Simulation summary

With PBEsol on HSE06 geometries, we obtain for interstitial N in α-quartz SiO2 (P3221) (charge 0, spin 1/2, about C1 symmetry, nucleus: Si with 4 O at 1.61 Å, 4.23 Å from the atom with the most spin) (remark: the isotropic part lacks core polarization) an isotropic ²⁹Si hyperfine coupling a of -0.87 MHz and an axial ²⁹Si hyperfine coupling b (A∥ = a + 2b) of -0.18 MHz.
With HSEsol, we obtain for In on Sn's site in rutile SnO2 (P42/mnm) (in its lowest form at each charge) (remark: the supercell may bias an open shell's anisotropy; not checked against measurements) a lowest principal value of the elastic dipole (positive if it expands the crystal) (charge 0) of 4.2 eV, a middle principal value of the elastic dipole (positive if it expands the crystal) (charge 0) of 8.0 eV and a highest principal value of the elastic dipole (positive if it expands the crystal) (charge 0) of 9.9 eV.
With a collision-limit estimate on CCSD(T)//PBE0-D3(BJ), we obtain for the gas-phase reaction TeH(NMe2) → TeH + NMe2 (remark: not checked against measurements; spin-orbit coupling is treated only roughly) a log10 of an upper bound on the high-pressure rate constant in s⁻¹ (200 °C) of -0.8, a log10 of an upper bound on the high-pressure rate constant in s⁻¹ (300 °C) of 2.4 and a log10 of an upper bound on the high-pressure rate constant in s⁻¹ (400 °C) of 4.7.
Calculations on an O2 molecule at an interstitial site in amorphous InGaZnO with an In:Ga:Zn ratio of 10:1:1 (Fermi level at the conduction band minimum, against O2 gas) with HSE (remark: a learned potential made the glass; not checked against measurements, and a related check on crystals missed; without dispersion) yield a standard deviation over sites beside voids of the formation energy (charge 0) of 0.43 eV, a standard deviation over sites beside voids of the formation energy (charge -1) of 0.21 eV and a standard deviation over sites beside voids of the formation energy (charge -2) of 0.32 eV.
With ωB97M-V/SMD//B3LYP-D4, we obtain for the first transition state in the aqueous cleavage of the Si-N bond of Si(OH)3-N(SiH3)2 (a cluster model of silicon nitride) by water (helped by H2PO4⁻) (3 further explicit waters, etchant at 1 mol/L, associative path; at this point: Si-O forms) a Si-N Wiberg bond order (bond to the leaving group) of 0.47, an intrinsic atomic orbital charge on the central Si of 1.86 e, an intrinsic atomic orbital charge on the leaving N of -1.11 e and a Si-O Wiberg bond order (forming bond) of 0.21.
Calculations on the first transition state in the aqueous cleavage of the Si-O bond of Si(OH)-O at a corner of the cube Si8O12, whose other corners bear H (a cluster model of SiO2) by HF (3 further explicit waters, etchant at 1 mol/L, associative path; at this point: Si-F forms) with B3LYP-D4/C-PCM yield a Si-O distance (bond to the leaving group) of 1.633 Å, a magnitude of the imaginary frequency of 122 cm-1, a Si-F distance (forming bond) of 2.228 Å and an angle between the forming bond and the bond to the leaving group of 80 degrees.
Calculations on the reaction HfCl4 → HfCl3* + Cl* at a full inhibitor layer of butylamine (bound by BuNH2 → C4H10N* + ½ H2; 2.5 per nm²), less one molecule per cell, on bare Ru(0001) (1.57 nm² cell, gas at 10 Pa) with transition-state theory on rev-vdW-DF2//r²SCAN+rVV10 (remark: not checked against measurements; the product can fall back, so it assumes a further step that takes 1 s; with estimated vibrations) yield a log10 of the net rate per site in s⁻¹, ignoring competing reactions (150 °C) of -0.8, a log10 of the net rate per site in s⁻¹, ignoring competing reactions (250 °C) of -0.5 and a log10 of the net rate per site in s⁻¹, ignoring competing reactions (350 °C) of -0.4.
Calculations on O adsorbed on Cu(110) (1.8 O atoms/nm², most stable site) with rev-vdW-DF2 yield a height of O above the clean surface's top atoms of 0.72 Å, a distance from O to the nearest Cu of 1.88 Å and a Bader charge of O of -0.95 e.
With B2GP-PLYP-D3(BJ)//ωB97X-D3(BJ), we obtain for electron-impact ion-pair formation from gas-phase CuCl(C2H4) producing CuCl⁻ and C2H4⁺ (remark: not checked against measurements) a thermochemical threshold energy at 0 K of 10.71 eV.
With r²SCAN, we obtain for an In atom (bonded to 5 O; 3.15 Å from the defect) at interstitial H (charge +1; as a hydroxyl; nearest metals Ga at 2.5 Å, In at 2.7 Å, In at 2.8 Å, Ga at 3.1 Å and In at 3.1 Å) in InGaZnO4 (amorphous) (remark: such values missed their lab check, which had only other elements; a learned potential made the glass; the sign means little, as η is near 1) a quadrupole coupling C_Q of ¹¹⁵In of 242 MHz and a field-gradient asymmetry η of 0.98.
With RPBE, we obtain for regular In-O bond near the a-Al2O3/a-InGaZnO4 interface (2.0 Å into the amorphous InGaZnO4 from interface 1, total charge 0, reaction: In-O + H2 → In-H + H-O) (remark: one path at one site in one model; the bonds that change differ from those named; not checked against measurements) a forward barrier of 0.77 eV, a reverse barrier of 1.20 eV and a reaction energy (final less initial state) of -0.44 eV.
With CCSD(T)//ωB97X-D3(BJ), we obtain for the gas-phase DI process e⁻ + Rh(NH2)3 → 2e⁻ + Rh(NH2)2⁺ + NH2 (remark: not checked against measurements; a ground state's spin is unsure) a thermochemical threshold energy at 0 K of 10.76 eV.
With ωB97M-V//ωB97X-D3(BJ), we obtain for the gas-phase dissociative ionization e⁻ + WClBr2 → WBr2 + Cl⁺ + 2 e⁻ (remark: not checked against measurements) a thermochemical threshold energy at 0 K of 17.42 eV.
Calculations on the (109)[010] symmetric tilt grain boundary in C11b MoSi2 with r²SCAN + Landauer transport (remark: this method missed its lab check on pure metals' clean boundaries; sensitive to the cell, as the crystal has few channels; may not be converged) yield a specific resistance of 8.94 fΩ m², a mean electron reflection probability of 53.7 % and a Landauer conductance per area of 0.06006 ×10¹⁵ S/m².
Calculations on undissociated screw dislocation with interstitial O at its core, in silicon (Si) (Fd-3m) (Burgers vector 1/2⟨110⟩, line along ⟨110⟩, core structure: glide set, reconstructed with a double period, one defect per 15.4 Å of line) with r²SCAN yield a distance from O to its nearest atom (at the core, charge 0) of 1.67 Å, a Löwdin charge of O (at the core, charge 0) of -0.79 e, a distance of its best site from the core's centre (charge 0) of 0.4 Å and an excess Voronoi volume of its best site in the clean core (charge 0) of 2.9 %.
Calculations on a Cl atom occupying a N lattice site in InAl7N8 (indium aluminum nitride) (Cm) (an ordered alloy, on the 2a site with 4 Al neighbours at a mean 1.94 Å) with DD-RSH-CAM (remark: this charge state isn't settled) yield a distance from the Cl atom to its nearest neighbour, Al (charge +2) of 2.34 Å, a displacement of the Cl atom from the lattice site (charge +2) of 0.06 Å, a distance from the Cl atom to its nearest neighbour, Al (charge 0) of 2.31 Å and a displacement of the Cl atom from the lattice site (charge 0) of 0.06 Å.
Calculations on substitution of Si by As at the coherent interface formed by C54 TiSi2(001) and the O-terminated (0001) surface of α-quartz SiO2 (one solute atom per 0.59 nm², matched at 1:1 surface cells, rotated by 0.1°, SiO2 strained by -2.9% and -3.4%, with a the shortest axis and c the longest) with r²SCAN (remark: this method missed its lab check; an idealized interface, with no sites tried inside the SiO2; the host has moments that may be an artifact; the conductor would break within itself first; the fracture surfaces are metastable; the bare oxygen-rich face may have a lower form) yield a Rice-Wang change in the work of separation per solute atom (negative if embrittling) (solute on the TiSi2 fracture surface) of -0.58 eV and a change in the work of separation per area (solute on the TiSi2 fracture surface) of -0.16 J/m².
With RPBE//r²SCAN+rVV10, we obtain for the etch step CF3I(g) → CF3 (on 1 O and 1 Zr) + I (on 2 Zr) (CF3I breaking its C-I bond) on bare monoclinic ZrO2(-111) (1.33 nm² cell) (remark: not checked against measurements) an adsorption energy before reaction (negative if bound) of 0.29 eV and a reaction energy (from the separated reactants to the product) of -1.39 eV.
Calculations on gaseous ZnMe(NHMe) (name: methyl(methylamido)zinc) with binary-encounter-Bethe (BEB) theory on Hartree-Fock orbitals with an ωB97M-V threshold (remark: not checked against measurements) yield a total electron-impact ionization cross section at 70 eV of 11.3 Å², a total electron-impact ionization cross section at 100 eV of 11.1 Å², a total electron-impact ionization cross section at 200 eV of 9.17 Å², a total electron-impact ionization cross section at 500 eV of 5.69 Å² and a total electron-impact ionization cross section at 1000 eV of 3.57 Å².
With r²SCAN-D4//ωB97X-D3(BJ), we obtain for the reaction WOBr4(g) + e⁻ → WBr4⁻(g) + O(g) (remark: not checked against measurements) a thermochemical threshold energy at 0 K of 4.07 eV.
Calculations on P in place of one W atom 1.2 Å below the Si-terminated tetragonal WSi2(112) surface (P relaxes off the site) with rev-vdW-DF2 (remark: this method missed its lab check on pure metals) yield a substitution energy (P taken from gaseous PH3 minus 3/2 H2, W returned to solid W) of 1.45 eV and a segregation energy (from the like site 5.1 Å deep, negative if this site is favored) of -2.09 eV.
Calculations on a Ga atom (bonded to 4 O; 3.56 Å from the defect) (the higher in coupling of 2 such) at an O vacancy holding one H (charge +1; as H on metal; the missing O was bonded to 1 In and 2 Ga; nearest metals Ga at 2.1 Å, Ga at 2.4 Å, In at 2.7 Å, Zn at 3.2 Å and Zn at 3.2 Å) in amorphous In-Ga-Zn-O (In:Ga:Zn = 2:1:2) with HSE06 on r²SCAN geometries (remark: such values missed their lab check; a learned potential made the glass; the sign means little, as η is near 1) yield a quadrupole coupling C_Q of ⁷¹Ga of 17.5 MHz.
With ωB97M-V//ωB97X-D3(BJ), we obtain for the reaction CHClBr2(g) + e⁻ → CHBr2⁻(g) + Cl(g) (remark: not checked against measurements) a thermochemical threshold energy at 0 K of 1.52 eV.
Calculations on wurtzite-type AlN with magnesium substituted on 25% and titanium on 25% of the cation sites (stress-free, one quasi-random Al24Mg12Ti12N48 cell) with LDA (remark: the same calculation in r2SCAN+rVV10 missed its lab check) yield an electromechanical coupling kt² of 20.4 %.